| Formula | Space group | Case | Method | Remark | Result |
|---|---|---|---|---|---|
| Ag2HgGeSe3Te | Cm | (010) surface, 8.4 Å film | DFT (r2SCAN) | - | surface energy γ 0.26 J m-2 |
| monoclinic Al5Sb3Te3 | Pm | P replacing Te (2-fold site), 1/9 substitution | DFT (r2SCAN) | - | cell length a 4.269 Å; unit-cell edge length b 12.85 Å; lattice constant c 6.169 Å; doped-site bond distance d_avg, averaged over the 2 nearest neighbours 2.326 Å; volume change per atom -1.077 % |
| orthorhombic Hg3SnSe4 | Pmn21 | - | DFT (PBEsol) | doubtful | mh* (harmonic average over directions) 0.673 m₀ |
| cubic perovskite ZrBaO3 | - | Li replacing Zr, 1/8 substitution | DFT-LDA | doubtful: the moment doesn't fit the electron count, so bands are partly filled on this k-mesh | total spin magnetic moment of the cell 2.589 μ_B; largest single-site spin moment (m_max) 0.279 μ_B |
| chalcopyrite GaAgSe2 | - | Al replacing Ga, 1/10 substitution | r²SCAN+D3(BJ)-ATM | - | substitution energy -0.77 eV |
| tetragonal RhSc4Mg3 | P4/mmm | (110) surface, 9.2 Å thin film | hybrid DFT (HSE06) | doubtful | spin polarization near the Fermi level 11.95 % |
| tetragonal Al2NiCo2IrTi2 | P-4m2 | - | DFT (r2SCAN) | - | V/N 13.0 A^3/atom |
| rhombohedral PtNiSr3O6 | R-3c | neutral F interstitial defect, 44-atom supercell, elemental reference states | hybrid DFT (HSE06) | doubtful: it includes the strain energy of another functional's geometry | formation energy E_f -0.49 eV |